[r2SCAN] tetragonal V2CrCo (P4/mmm, #123): real part of the dielectric constant at a wavelength of 633 nm = 15, imaginary relative permittivity (2nk) at 633 nm = 27
[r²SCAN+rVV10 shifted to the HSE06 gap] monoclinic PbIn2ThTe4 (P2/m, #10): zero-frequency electronic refractive index = 3.74, high-frequency dielectric constant = 14.0, refractive index at 589 nm = 4.82, optical birefringence (λ → ∞) = 0.199, birefringence Δn at 589 nm = 0.517, direct absorption onset at α = 1 μm⁻¹ = 1.39 eV
[r2SCAN] orthorhombic zinc carbonate (Pnma, #62): shear modulus of elasticity = 46.7 GPa, Young's modulus = 125 GPa, Poisson's ratio = 0.34, crystal density = 4.32 g/cc, inverse volume compressibility = 127 GPa, universal anisotropic index = 0.22 [measured: ZnCO3 (R-3c): bulk modulus 124 GPa; ZnCO3 (smithsonite, R-3c): density 4.3 g/cm³]
[r²SCAN+U shifted to the HSE06 gap] triclinic MnInCr2O6 (P1, #1): calculated excess of the optical onset over the energy gap = 0.04 eV, direct absorption onset at α = 10 μm⁻¹ = 3.36 eV, α_dir(589 nm) = 0.00 per μm, ideal solar cell efficiency η (thickness L = 0.5 μm, direct absorption) = 8.1 %
[r²SCAN+rVV10] Rb2ReBr5F (I4mm): DOS effective mass md* of the conduction band = 9.6 m₀, effective DOS Nc (T = 300 K) = 7.5e+20 cm⁻³, E(next same-spin CB) − E(lowest CB) = 0.13 eV, effective hole mass = 2.4 m₀, hole DOS effective mass = 3.4 m₀, Nv at 300 K = 1.6e+20 cm⁻³
[r²SCAN+rVV10] C14H15ClHg2I2N2OS (P-1): 2p orbital population per C atom (occupied states) = 2.9, DOS-weighted average of E − E_VBM over occupied C 2p states = -4.89 eV, 2p orbital population per O atom (occupied states) = 4.9, DOS-weighted average of E − E_VBM over occupied O 2p states = -2.76 eV, 3p orbital population per S atom (occupied states) = 2.7, DOS-weighted average of E − E_VBM over occupied S 3p states = -4.49 eV
[r²SCAN+rVV10] Ce4C2IBr4 (C2/m): D(EF) with spin-orbit interaction = 0.16 per eV per atom
[r²SCAN+rVV10] monoclinic Y6SnSb5 (C2/m, #12): average QTAIM atomic volume of Y = 17.0 Å3, average QTAIM atomic volume of Sn = 42.2 Å3, average QTAIM atomic volume of Sb = 42.1 Å3